Computed values

## Cu3Pt3Te8 (R-3m, rhombohedral)
r²SCAN+rVV10 results
electric field gradient Vzz at Pt: -9.99 ×10²¹ V/m²
EFG asymmetry (Pt): 0.64

## Cr2Ir9Ru (P4/mmm, tetragonal)
r²SCAN with spin–orbit coupling results
μ_orb of Cr (spins ∥ a): 0.058 μB

## AuSn2Sr (P21/m, monoclinic), 197Au nuclear gamma resonance (NGR) spectrum
r²SCAN results
Mössbauer quadrupole splitting of gold: -1.04 mm/s
electric field gradient Vzz at Au: -9.77 ×10²¹ V/m²
EFG asymmetry (Au): 0.03

## LaYSb (P4/nmm), 121Sb Mössbauer spectrum
r²SCAN+rVV10 results
Sb quadrupole coupling constant: -0.98 mm/s
electric field gradient Vzz at Sb: 2.23 ×10²¹ V/m²

## PbFeO(BO3) (Pnma)
r²SCAN with spin–orbit coupling results
Fe orbital moment for magnetization along the c axis: 0.016 μB
μ_orb of Fe (spins ∥ a): 0.015 μB

## C3Cr2N6 (R-3c, rhombohedral), temperature: 300 K
r²SCAN results
lattice contribution to the thermal conductivity parallel to a: 25 W/(m K)
b-direction phonon thermal conductivity kph: 25 W/(m K)
lattice thermal conductivity along the c axis: 28 W/(m K)

## NaSn2(PO4)3 (R-3c), Sb on Sn's site, in the growth that favours it most
r²SCAN with HSE06 band edges results
formation energy (EF = Eg/2): 0.13 eV

## orthorhombic RuGa2(010) with an orthorhombic As2O5(110) overlayer
r²SCAN+rVV10 results
dipole-induced potential shift at the interface: 2.44 eV

## La2TaIr3Si4 (P-4m2)
r²SCAN results
electric field gradient Vzz at Ta: 10.7 ×10²¹ V/m²

## AgAuZr2 (P4mm, tetragonal)
r²SCAN results
electric field gradient Vzz at Au: -17.9 ×10²¹ V/m²
EFG asymmetry (Au): 0.00
unsigned quadrupole coupling constant (QCC) of Au: 237 MHz
position of the highest-frequency peak in the gold NQR spectrum: 118 MHz

## Mg2AgAu (P4/mmm)
r²SCAN results
electric field gradient Vzz at Au: -2.66 ×10²¹ V/m²
EFG asymmetry (Au): 0.00
unsigned quadrupole coupling constant (QCC) of Au: 35.1 MHz

## Mn2Fe(PO4)3 (C2/c), at 300 K
r²SCAN+U results
heat-capacity-weighted anharmonic phonon linewidth as a percentage of frequency: 4.3

## MnORbSe (Pmmn, orthorhombic)
r²SCAN results
Mn 3d PDOS at EF (states/eV/Mn atom): 0.16
O 2p PDOS at EF (states/eV/O atom): 0.11
Se 4p PDOS at EF (states/eV/Se atom): 0.16

## Se3Sn (P21/m, monoclinic), conduction-band electrons
HSE06 with spin–orbit coupling results
thermoelectric power at 300 K and a carrier density of 1e+20 cm⁻³: 7 μV/K

## Au2La (I41/amd, tetragonal), 197Au nuclear gamma resonance (NGR) spectrum
r²SCAN results
Mössbauer quadrupole splitting of gold: 3.76 mm/s
electric field gradient Vzz at Au: 30.8 ×10²¹ V/m²
EFG asymmetry (Au): 0.99

## Ag2PbGeS4 (Ama2)
r²SCAN results
vibrational free energy at 200 K: -4 meV atom⁻¹